a-InGaZnO (In:Ga:Zn = 1:1:4), O atom (bonded to 4 Zn; 3.89 Å from the defect) at an O vacancy (charge +2; the missing O was bonded to 1 Ga and 2 Zn; nearest metals Zn at 2.1 Å, Zn at 2.3 Å, Ga at 2.9 Å, Zn at 3.1 Å and Zn at 3.2 Å)
functional: LAK on r2SCAN geometries
remark: such values missed their lab check; a learned potential made the glass; the sign means little, as η is near 1
¹⁷O NMR quadrupolar coupling parameter C_Q: 2.14 MHz

cubic Zn4SeS3 [P-43m], substitutional Y on the Zn site, an ordered alloy
functional: DD-RSH-CAM
remark: a charge may not be stable; this method missed its lab check on levels
luminescence band width at 300 K for capture of a hole by the defect with charge 0: 0.48 eV

a rearranged form of bare C54-TiSi2(001), after adsorbing 3.8 Br per nm², 1.57 nm² cell
functional: r2SCAN+rVV10
remark: a rebuilt layer, which a real surface needn't reach
mean QTAIM (Bader) atomic charge in the starting surface, surface Ti subsequently bonded to 1 added Br: 1.26 e
final-state mean Bader charge of surface titanium bonded to 1 added Br: 1.36 e
mean bond length before surface modification of the Ti–Si and Ti–Ti backbonds that stay unbroken (surface Ti that binds 1 of the added Br atoms): 2.636 Å
average intact back-bond distance to Si and Ti on the modified surface, for surface Ti coordinated by 1 added Br: 2.706 Å

bare CoSi2(111), ending in a Si-Co-Si trilayer, ordered monolayer of the carboxylic acid C19H38O2 (R-COOH → RCOO* + ½ H2, R = octadecyl), 3.28 molecules per nm², 2 per cell
functional: rev-vdW-DF2
remark: not checked against measurements
per-molecule reaction energy ΔEr (from the uncoated surface and gaseous reactant, ΔEr < 0 favorable): -2.39 eV
area-normalized reaction energy with respect to the uncoated substrate and the vapor (negative values favorable): -7.9 eV/nm²
work function of the unfunctionalized surface: 5.32 eV

a-InGaZnO4 surface at a coverage of 6.9 OH/nm², band of the O-H stretch of hydrogen-bonded OH bonded to two Zn (one mode per cell) at the reacting site after the step O-H* + O-ZnEt* → (O)2Zn* + C2H6 (earlier: ZnEt2 binds at O-H and loses Et as C2H6), 1.2 nm² cell
functional: r2SCAN+rVV10
remark: one small patch, and a learned potential made the glass; the product may have lower forms
mean bond distance of the stretching bonds: 0.970 Å
longitudinal Cartesian force constant between the bonded atoms: 46.0 eV/Å²
hydrogen-bonded H···O separation: 2.16 Å

Si3Ge (P-4m2) doped with beryllium to 7.5×10²⁰ cm⁻³ (6.25% of the germanium sites), ordered alloy, periodic array of neutral dopants, at the undoped r2SCAN lattice, no spin-orbit coupling
functional: r²SCAN
remark: not checked against measurements
hole–dopant coupling strength (RMS matrix element × cell volume, Δk = 0.57 Å⁻¹, 0.32 eV from the VBM): 100 eV Å³

sphalerite (zinc monosulfide), interstitial Mn atom
functional: HSE06
remark: a lower state may be missing; this method missed its lab check on levels
E_ZPL (hole capture, initial charge +1): 2.32 eV
Franck–Condon relaxation energy on hole trapping by the +1 charge state: 1.00 eV
average vibrational quantum for hole capture by a center of charge +1: 25 meV
lower bound on the HR factor for hole capture at charge +1: 39.7
classical hole capture barrier (q = +1): 0.44 eV
peak emission energy Eem for hole capture at charge +1 (if radiative): 1.32 eV

diamond-cubic germanium, interstitial O atom adjacent to substitutional Si, at the measured lattice, charge 0, Cs symmetry
functional: r²SCAN
O–Si bond length at the defect (64-site supercell, single k-point): 1.609 Å
net spin magnetic moment: 0 μ_B

aqueous complexation of [Mo(H2O)6]³⁺ with the dianion C4H4O6²⁻ yielding [Mo(C4H4O6)(H2O)3]⁺ plus 3 H2O, ligand, in any protonation state: L-tartrate
functional: ωB97M-V/SMD//B3LYP-D4 with 12 explicit outer waters
remark: this method missed its lab check; the method's mean absolute error on like measurements is 2.5 log units
log K for binding at 25 °C: 7.6
standard-state reaction Gibbs free energy (25 °C): -43.3 kJ mol⁻¹

diffusion of C toward the bulk at the stepped Rh(211) surface, 1.4 C atoms/nm², from its most stable site up to 2.15 Å deep to that 2.15 to 4.3 Å deep
functional: r2SCAN+rVV10 on rescaled rev-vdW-DF2 geometries
remark: the same calculation in rev-vdW-DF2 missed its lab check; the slab may have a lower magnetic state
overall activation energy (no ZPE): 2.09 eV

hydrogen-covered InN(0001), reaction H2O(g) + H* → OH* + H2(g) (exchange with a surface group; the molecule's H atom bonds to the surface group's H atom, and the rest of the molecule stays on the surface) at a surface In atom, H on three top atoms in four, 1.30 nm² cell
functional: transition-state theory on RPBE//r2SCAN+rVV10
remark: not checked against measurements
log10 of the number of barrier crossings per second per free site from the gas at 1 Torr, 550 °C: 2.3
log10 of the number of barrier crossings per second per free site from the gas at 1 Torr, 700 °C: 2.4
base-10 logarithm of the rate constant (s⁻¹) at 400 °C, with the adsorbed state as the initial state: 8.7
base-10 logarithm of the rate constant (s⁻¹) at 550 °C, with the adsorbed state as the initial state: 9.5
base-10 logarithm of the rate constant (s⁻¹) at 700 °C, with the adsorbed state as the initial state: 10.0

Cl substituting for Ni at the coincidence interface of Si-terminated NiSi2(111) with Ta-terminated WC-type TaN(0001), one solute atom per 0.88 nm², matched at 7:12 surface cells, rotated by 10.9°, TaN strained by -1% and -1%
functional: PBEsol
remark: the same calculation in r2SCAN missed its lab check; an idealized interface, with no sites tried inside the TaN; the conductor would break within itself first
Rice-Wang strengthening energy per solute atom (positive = strengthening, negative = embrittling), solute remaining on the TaN surface: -3.88 eV

amorphous In-Ga oxide (In:Ga = 2:1), In atom (bonded to 5 O; to 6 O without the defect; 3.96 Å from the defect) at an O vacancy (charge +2; the missing O was bonded to 2 In and 1 Ga; nearest metals In at 2.2 Å, In at 2.2 Å, Ga at 2.9 Å, In at 3.1 Å and Ga at 3.2 Å)
functional: r²SCAN
remark: not checked against measurements; a learned potential made the glass; without the cell's charged background, about 0.2 eV higher per unit of positive charge; with the core hole its sign may differ
initial-state In 1s core-level shift (CLS) from the mean In binding energy in the defect-free film: -0.01 eV
In 1s binding energy shift without final-state effects, relative to the same atom in the absence of the defect: 0.12 eV

amorphous In-Ga-Zn oxide (In:Ga:Zn = 5:1:3), O atom (bonded to 4 In; 3.03 Å from the defect) at an O vacancy holding one H (charge -1; as H on metal; the missing O was bonded to 2 In and 2 Zn; nearest metals In at 1.6 Å, In at 2.0 Å, Zn at 2.1 Å, Zn at 3.2 Å and Zn at 3.5 Å)
functional: r²SCAN
remark: not checked against measurements; a learned potential made the glass; metals trap two of the electrons, and in HSE06 such forms are almost never as stable as charge +1; without the cell's charged background, about 0.2 eV higher per unit of positive charge; with the core hole its sign may differ
initial-state O 1s core-level shift (CLS) from the mean O binding energy in the defect-free film: 0.32 eV
O 1s binding energy shift without final-state effects, relative to the same atom in the absence of the defect: 0.11 eV

TS of the protolysis BCl(CH3)2(g) + HCl(g) → BCl2CH3(g) + CH4(g), singlet path
functional: ωB97X-D3(BJ)
abs(ν_imag): 1046 cm-1
r_B–H (extra reactant–reactant bond): 1.46 Å
Mayer bond order for the additional inter-reactant B-H bond: 0.18
net Hirshfeld charge on the first reactant moiety: 0.00 e

hexagonal lanthanum sesquioxide [P-3m1], substitutional Sb on the La site, net spin 0 μB at charge +2 and 1 μB at charge +1, in a metastable form at charge +2
functional: HSE06
remark: one charge is never the lowest (negative U); such values missed their lab check
PL FWHM (0 K, electron capture, initial charge +2): 0.54 eV